When the second transition state in the aqueous cleavage of the Si-H bond of SiH(SiH3)2-H (a cluster model of silicon) by OH⁻ (1 further explicit water, etchant at 1 mol/L, associative path; at this point: Si-H breaks and H transfer) is calculated with ωB97M-V/SMD//B3LYP-D4, the Si-H Wiberg bond order (bond to the leaving group) is 0.11, the intrinsic atomic orbital charge on the central Si is 0.66 e and the intrinsic atomic orbital charge on the leaving H is -0.56 e. We ran ωB97M-V/SMD//B3LYP-D4 on the second intermediate in the aqueous cleavage of the Si-H bond of SiF3-H by F⁻ (3 further explicit waters, etchant at 1 mol/L, associative path; at this point: adduct) and found that its Si-H Wiberg bond order (bond to the leaving group) is 0.78, its intrinsic atomic orbital charge on the central Si is 1.76 e, its intrinsic atomic orbital charge on the leaving H is -0.32 e and its Si-O Wiberg bond order (new bond) is 0.34. When the second transition state in the aqueous oxidation of the Si-H bond of SiH3-H by HO2⁻ (3 further explicit waters, etchant at 1 mol/L, multistep oxidation; at this point: H-O forms, Si-H breaks, O-O breaks and H transfer) is calculated with ωB97M-V/SMD//B3LYP-D4, the Si-H Wiberg bond order (bond to the leaving group) is 0.53, the intrinsic atomic orbital charge on the central Si is 0.79 e and the intrinsic atomic orbital charge on the leaving H is -0.20 e. We ran ωB97M-V/SMD//B3LYP-D4 on the second transition state in the aqueous oxidation of the Si-H bond of Si(GeH3)(SiH3)2-H (a cluster model of SiGe) by HO2⁻ (3 further explicit waters, etchant at 1 mol/L, multistep oxidation; at this point: H-O forms, Si-H breaks and O-O breaks) (remark: probably too high, as this functional overestimates saddles with a long O-O bond) and found that its Si-H Wiberg bond order (bond to the leaving group) is 0.59, its intrinsic atomic orbital charge on the central Si is 0.44 e and its intrinsic atomic orbital charge on the leaving H is -0.07 e. We ran ωB97M-V/SMD//B3LYP-D4 on the first intermediate in the aqueous cleavage of the Si-H bond of Si(SiH3)(PH2)(OH)-H (a cluster model of silicon with phosphorus) by F⁻ (3 further explicit waters, etchant at 1 mol/L, associative path; at this point: adduct) and found that its Si-H Wiberg bond order (bond to the leaving group) is 0.86, its intrinsic atomic orbital charge on the central Si is 1.02 e, its intrinsic atomic orbital charge on the leaving H is -0.20 e and its Si-F Wiberg bond order (new bond) is 0.38. We ran ωB97M-V/SMD//B3LYP-D4 on the second transition state in the aqueous cleavage of the Si-H bond of SiH(GeH3)F-H (a cluster model of SiGe) by F⁻ (3 further explicit waters, etchant at 1 mol/L, associative path; at this point: Si-O forms, Si-H breaks and 2 H transfers) and found that its Si-H Wiberg bond order (bond to the leaving group) is 0.19, its intrinsic atomic orbital charge on the central Si is 1.27 e and its intrinsic atomic orbital charge on the leaving H is -0.25 e. When the intermediate in the aqueous cleavage of the Si-H bond of Si(OSiH3)3-H (a cluster model of silicon's native oxide) by water (helped by H3PO4) (3 further explicit waters, etchant at 1 mol/L, associative path; at this point: adduct) is calculated with ωB97M-V/SMD//B3LYP-D4, the Si-H Wiberg bond order (bond to the leaving group) is 0.83, the intrinsic atomic orbital charge on the central Si is 1.62 e and the intrinsic atomic orbital charge on the leaving H is -0.21 e. We ran ωB97M-V/SMD//B3LYP-D4 on the transition state in the aqueous oxidation of the Si-H bond of SiH(SiH3)2-H (a cluster model of silicon) by H2SO5 (3 further explicit waters, etchant at 1 mol/L, its parts already together, one-step oxidation; at this point: Si-O forms, H-O forms, Si-H breaks, O-O breaks and H transfer) (remark: probably too high, as this functional overestimates saddles with a long O-O bond) and found that its Si-H Wiberg bond order (bond to the leaving group) is 0.64, its intrinsic atomic orbital charge on the central Si is 0.25 e, its intrinsic atomic orbital charge on the leaving H is -0.01 e and its Si-O Wiberg bond order (forming bond) is 0.11. We ran ωB97M-V/SMD//B3LYP-D4 on the first transition state in the aqueous cleavage of the Si-H bond of Si(SiH3)3-H (a cluster model of silicon) by HF2⁻ (3 further explicit waters, etchant at 1 mol/L, associative path; at this point: Si-F forms and 2 H transfers) and found that its Si-H Wiberg bond order (bond to the leaving group) is 0.92, its intrinsic atomic orbital charge on the central Si is 0.25 e, its intrinsic atomic orbital charge on the leaving H is -0.13 e and its Si-F Wiberg bond order (forming bond) is 0.17. When the second intermediate in the aqueous cleavage of the Si-H bond of Si(GeH3)F2-H (a cluster model of SiGe) by HF2⁻ (3 further explicit waters, etchant at 1 mol/L, associative path; at this point: adduct) is calculated with ωB97M-V/SMD//B3LYP-D4, the Si-H Wiberg bond order (bond to the leaving group) is 0.78, the intrinsic atomic orbital charge on the central Si is 1.48 e and the intrinsic atomic orbital charge on the leaving H is -0.30 e. When the second transition state in the aqueous cleavage of the Si-H bond of Si(OH)3-H by water (3 further explicit waters, in pure water, associative path; at this point: Si-H breaks and H transfer) is calculated with ωB97M-V/SMD//B3LYP-D4, the Si-H Wiberg bond order (bond to the leaving group) is 0.35, the intrinsic atomic orbital charge on the central Si is 1.81 e and the intrinsic atomic orbital charge on the leaving H is -0.27 e. When the second transition state in the aqueous oxidation of the Si-H bond of Si(AsH2)(SiH3)(OH)-H (a cluster model of silicon with arsenic) by H2O2 (3 further explicit waters, etchant at 1 mol/L, multistep oxidation; at this point: H-O forms, Si-H breaks, O-O breaks and H transfer) is calculated with ωB97M-V/SMD//B3LYP-D4, the Si-H Wiberg bond order (bond to the leaving group) is 0.58, the intrinsic atomic orbital charge on the central Si is 0.95 e and the intrinsic atomic orbital charge on the leaving H is -0.19 e. We ran ωB97M-V/SMD//B3LYP-D4 on the second intermediate in the aqueous oxidation of the Si-H bond of Si(OH)F2-H by peracetic acid (3 further explicit waters, etchant at 1 mol/L, multistep oxidation; at this point: adduct) and found that its Si-H Wiberg bond order (bond to the leaving group) is 0.83, its intrinsic atomic orbital charge on the central Si is 1.74 e and its intrinsic atomic orbital charge on the leaving H is -0.24 e. We ran ωB97M-V/SMD//B3LYP-D4 on the second intermediate in the aqueous cleavage of the Si-H bond of Si(OSiH3)3-H (a cluster model of silicon's native oxide) by H2F3⁻ (3 further explicit waters, etchant at 1 mol/L, associative path; at this point: adduct) and found that its Si-H Wiberg bond order (bond to the leaving group) is 0.76, its intrinsic atomic orbital charge on the central Si is 1.64 e and its intrinsic atomic orbital charge on the leaving H is -0.30 e. When the second transition state in the aqueous oxidation of the Si-H bond of Si(SiH3)(SnH3)(OH)-H (a cluster model of SiGeSn) by peracetic acid (3 further explicit waters, etchant at 1 mol/L, multistep oxidation; at this point: H-O forms, Si-H breaks, O-O breaks and H transfer) is calculated with ωB97M-V/SMD//B3LYP-D4, the Si-H Wiberg bond order (bond to the leaving group) is 0.67, the intrinsic atomic orbital charge on the central Si is 0.88 e and the intrinsic atomic orbital charge on the leaving H is -0.13 e. When the first intermediate in the aqueous oxidation of the Si-H bond of Si(NH2)3-H (a cluster model of hydrogen-rich nitride or polysilazane) by H2O2 (3 further explicit waters, etchant at 1 mol/L, multistep oxidation; at this point: adduct) is calculated with ωB97M-V/SMD//B3LYP-D4, the Si-H Wiberg bond order (bond to the leaving group) is 0.80, the intrinsic atomic orbital charge on the central Si is 1.50 e, the intrinsic atomic orbital charge on the leaving H is -0.25 e and the Si-O Wiberg bond order (new bond) is 0.53. When the second transition state in the aqueous cleavage of the Si-H bond of SiH(GeH3)F-H (a cluster model of SiGe) by water (3 further explicit waters, in pure water, associative path; at this point: Si-H breaks and H transfer) is calculated with ωB97M-V/SMD//B3LYP-D4, the Si-H Wiberg bond order (bond to the leaving group) is 0.38, the intrinsic atomic orbital charge on the central Si is 1.18 e and the intrinsic atomic orbital charge on the leaving H is -0.27 e. We ran ωB97M-V/SMD//B3LYP-D4 on the intermediate in the aqueous cleavage of the Si-H bond of Si(SiH3)3-H (a cluster model of silicon) by water (helped by HF) (3 further explicit waters, etchant at 1 mol/L, associative path; at this point: adduct) and found that its Si-H Wiberg bond order (bond to the leaving group) is 0.53, its intrinsic atomic orbital charge on the central Si is 0.31 e, its intrinsic atomic orbital charge on the leaving H is -0.30 e and its Si-O Wiberg bond order (new bond) is 0.40. We ran ωB97M-V/SMD//B3LYP-D4 on the second transition state in the aqueous cleavage of the Si-H bond of Si(GeH3)(SiH3)2-H (a cluster model of SiGe) by HF (3 further explicit waters, etchant at 1 mol/L, associative path; at this point: Si-H breaks and H transfer) and found that its Si-H Wiberg bond order (bond to the leaving group) is 0.35, its intrinsic atomic orbital charge on the central Si is 0.48 e and its intrinsic atomic orbital charge on the leaving H is -0.31 e. We ran ωB97M-V/SMD//B3LYP-D4 on the first intermediate in the aqueous cleavage of the Si-H bond of Si(OH)2F-H by F⁻ (3 further explicit waters, etchant at 1 mol/L, associative path; at this point: adduct) and found that its Si-H Wiberg bond order (bond to the leaving group) is 0.81, its intrinsic atomic orbital charge on the central Si is 1.72 e and its intrinsic atomic orbital charge on the leaving H is -0.26 e. When the first transition state in the aqueous cleavage of the Si-H bond of Si(OH)2F-H by HF (3 further explicit waters, etchant at 1 mol/L, associative path; at this point: Si-F forms and 2 H transfers) is calculated with ωB97M-V/SMD//B3LYP-D4, the Si-H Wiberg bond order (bond to the leaving group) is 0.83, the intrinsic atomic orbital charge on the central Si is 1.74 e, the intrinsic atomic orbital charge on the leaving H is -0.23 e and the Si-F Wiberg bond order (forming bond) is 0.17. We ran ωB97M-V/SMD//B3LYP-D4 on the intermediate in the aqueous oxidation of the Si-H bond of Si(GeH3)(SiH3)(OH)-H (a cluster model of SiGe) by HO2⁻ (3 further explicit waters, etchant at 1 mol/L, multistep oxidation; at this point: adduct) and found that its Si-H Wiberg bond order (bond to the leaving group) is 0.85, its intrinsic atomic orbital charge on the central Si is 0.97 e and its intrinsic atomic orbital charge on the leaving H is -0.20 e. We ran ωB97M-V/SMD//B3LYP-D4 on the intermediate in the aqueous oxidation of the Si-H bond of Si(SiH3)3-H (a cluster model of silicon) by HO2⁻ (3 further explicit waters, etchant at 1 mol/L, multistep oxidation; at this point: adduct) and found that its Si-H Wiberg bond order (bond to the leaving group) is 0.71, its intrinsic atomic orbital charge on the central Si is 0.23 e, its intrinsic atomic orbital charge on the leaving H is -0.28 e and its Si-O Wiberg bond order (new bond) is 0.32. When the intermediate in the aqueous oxidation of the Si-H bond of Si(OH)2F-H by HO2⁻ (3 further explicit waters, etchant at 1 mol/L, multistep oxidation; at this point: adduct) is calculated with ωB97M-V/SMD//B3LYP-D4, the Si-H Wiberg bond order (bond to the leaving group) is 0.78, the intrinsic atomic orbital charge on the central Si is 1.67 e and the intrinsic atomic orbital charge on the leaving H is -0.27 e.